Computed values

With DFT (r2SCAN), we obtain for LaMg2Pd2Sn2 (#166) a n(La 5d) per atom summed over filled states of 2.1, an E_F-referenced center of mass of the occupied La 5d partial DOS of -2.02 eV, a n(La 4f) per atom summed over filled states of 0.1, an E_F-referenced center of mass of the occupied La 4f partial DOS of -1.25 eV, a n(Pd 4d) per atom summed over filled states of 9.5 and an E_F-referenced center of mass of the occupied Pd 4d partial DOS of -2.98 eV.
Calculations on O12Rb2W3Zr (#166) with DFT (r2SCAN) yield a n(Rb 4p) per atom summed over filled states of 6.0, an occupied Rb 4p band center relative to the valence band maximum of -9.08 eV, a n(Zr 4d) per atom summed over filled states of 1.7, an occupied Zr 4d band center relative to the valence band maximum of -2.71 eV, a n(W 5d) per atom summed over filled states of 3.0 and an occupied W 5d band center relative to the valence band maximum of -4.12 eV.
With DFT (r2SCAN), we obtain for F6H2Mg (#15) a n(H 1s) per atom summed over filled states of 0.3, an occupied H 1s band center relative to the valence band maximum of -5.44 eV, a n(F 2p) per atom summed over filled states of 5.5 and an occupied F 2p band center relative to the valence band maximum of -1.81 eV.
With DFT (r2SCAN), we obtain for As4La2Rh4Sr (#47) a n(As 4s) per atom summed over filled states of 1.6, an E_F-referenced center of mass of the occupied As 4s partial DOS of -11.41 eV, a n(As 4p) per atom summed over filled states of 3.7 and an E_F-referenced center of mass of the occupied As 4p partial DOS of -3.58 eV.